Calculated properties

Hf2MoN3 in P-6m2, neutral N interstitial, 48-atom cell by r2SCAN → density of states within about 0.4 eV of the Fermi level 0.349 states/eV per atom
Ni6BSi2 in P31m by r2SCAN → density of states within about 0.4 eV of the Fermi level 0.462 states/eV per atom
FeGa in R-3m by SOGGA → density of states within about 0.4 eV of the Fermi level 0.747 states/eV per atom, spin polarisation near the Fermi level -31.34 %, largest spin moment on one atom 2.076 μB
Hf2Ta3Ge4 in P21/c, Zn-on-Ge substitution (next to 1 Ge, 4 Hf and 4 Ta), 1 in 16 by r2SCAN-L → density of states within about 0.4 eV of the Fermi level 0.306 states/eV per atom